Computed values

PBEsol ΔSCF on r2SCAN geometries gives the H–vacancy complex ($\mathrm{H_{i}}$–$\mathrm{V_{Ga}}$) in cubic GaSb (charge -2, atom: Sb with 3 Ga at 2.63 to 2.64 Å, 2.3 Å from the defect) (remark: such values missed their lab check, which had only other elements; one k-point can split like atoms by about 0.3 eV) an E$_B$(Sb 3d) − E$_B$(Sb 3d, perfect crystal) of -0.83 eV.